formula & system & theory & remark & result \\
\hline
zircon-type hafnium silicate & B_Si–Si_Hf center, net charge -1 e & r2SCAN & such values missed their lab check & initial-state O 1s binding-energy shift from the perfect crystal (one atom 1.1 Å from the defect's centre, the lower in value of 2 sorts there) -0.31 eV; initial-state O 1s binding-energy shift from the perfect crystal (one atom 1.1 Å from the defect's centre, the higher in value of 2 sorts there) -0.09 eV; initial-state O 1s binding-energy shift from the perfect crystal (mean over 2 atoms 2.3 Å from the defect's centre) 0.24 eV; initial-state O 1s binding-energy shift from the perfect crystal (mean over 2 atoms 2.4 Å from the defect's centre) -0.66 eV; initial-state O 1s binding-energy shift from the perfect crystal (one atom 2.8 Å from the defect's centre) 0.27 eV; initial-state O 1s binding-energy shift from the perfect crystal (one atom 3.1 Å from the defect's centre) -0.94 eV \\
m-zirconia & Ca_Zr–Vac_O center, q = 0, 3-fold coordinated O site, host O–Zr bond lengths 2.05–2.16 Å & r2SCAN & such values missed their lab check & initial-state O 1s binding-energy shift from the perfect crystal (one atom 2.2 Å from the defect's centre) -0.17 eV; initial-state O 1s binding-energy shift from the perfect crystal (one atom 2.3 Å from the defect's centre) -0.59 eV; initial-state O 1s binding-energy shift from the perfect crystal (one atom 2.5 Å from the defect's centre, the lower in value of 2 sorts there) -0.41 eV; initial-state O 1s binding-energy shift from the perfect crystal (one atom 2.5 Å from the defect's centre, the higher in value of 2 sorts there) -0.30 eV; initial-state O 1s binding-energy shift from the perfect crystal (one atom 2.8 Å from the defect's centre) 0.29 eV; initial-state O 1s binding-energy shift from the perfect crystal (one atom 3.1 Å from the defect's centre, the lower in value of 2 sorts there) 0.04 eV \\
monoclinic hafnium oxide & Zr_Hf–N_i center, net charge +1 e & r2SCAN & such values missed their lab check & initial-state O 1s binding-energy shift from the perfect crystal (one atom 3.1 Å from the defect's centre, the 2nd highest in value of 3 sorts there) 0.22 eV; initial-state O 1s binding-energy shift from the perfect crystal (one atom 3.1 Å from the defect's centre, the highest in value of 3 sorts there) 0.29 eV; initial-state O 1s binding-energy shift from the perfect crystal (one atom 3.5 Å from the defect's centre) 0.28 eV; initial-state O 1s binding-energy shift from the perfect crystal (one atom 3.7 Å from the defect's centre) 0.10 eV; initial-state O 1s binding-energy shift from the perfect crystal (one atom 5.3 Å from the defect's centre) 0.36 eV \\
A-lanthanum oxide & N_O–Si_La center, q = +2, 4-fold coordinated O site, host O–La bond lengths 2.37–2.45 Å & r2SCAN & such values missed their lab check & initial-state O 1s binding-energy shift from the perfect crystal (one atom 3.6 Å from the defect's centre) 0.24 eV; initial-state O 1s binding-energy shift from the perfect crystal (one atom 3.7 Å from the defect's centre) 0.20 eV; initial-state O 1s binding-energy shift from the perfect crystal (one atom 4.3 Å from the defect's centre) -0.20 eV \\